Calculated properties

## monocalcium ferrite (space group Cmcm, no. 63)
r2SCAN+U results
calculated least direct gap: 2.34 eV
expt.: CaFe2O4 (Pnma): band gap = 1.9 eV (p-type)

## CsC2N5 (space group C2/c, no. 15), interstitial F (F_i)
r2SCAN results
binding energy of one added F atom: 0.96 eV
volume that one added F atom takes up: 8.2 Å³
change of the cell's net moment with one F atom added: 1 μB

## LaNiAs2 (space group I-4m2, no. 119)
r2SCAN results
net moment: 0.0 μB per atom

## NiAs-type titanium monoantimonide (20-23) surface
PBEsol results
surface energy: 1.2 J/m²

## LiPa3O8 (space group C2, no. 5)
HSE06 results
calculated least direct gap: 4.90 eV
density: 8.99 g/cm³
energy above competing phases: 5 meV/atom

## Hf2Ti3N4 (space group P-3m1, no. 164), interstitial He (He_i)
r2SCAN results
binding energy of one added He atom: -2.56 eV
volume that one added He atom takes up: 3.6 Å³
change of the cell's net moment with one He atom added: 0.00 μB

## ZnNiO2 (space group R-3m, no. 166)
HSE06 results
calculated least direct gap: 3.35 eV
density: 6.87 g/cm³
energy above competing phases: 77 meV/atom

## Na2Pt3In (space group R-3m, no. 166)
r2SCAN results
density: 10.90 g/cm³
energy above competing phases: 7 meV/atom
cohesive energy: 4.09 eV/atom
states at Fermi level: 0.37 per eV per atom

## Ba2Mg(BO3)2 (space group R-3m, no. 166)
r2SCAN results
density: 5.05 g/cm³
energy above competing phases: -32 meV/atom
cohesive energy: 6.22 eV/atom

## CuMgInTe3 (130) surface (space group C2221, no. 20)
r2SCAN+rVV10 results
surface energy: 0.5 J/m²

## ZrVSi (space group P4/nmm, no. 129)
r2SCAN results
energy of formation: -0.8 eV per atom

## BaMn3O6 (space group C2/m, no. 12)
r2SCAN results
net moment: 0.0 μB per atom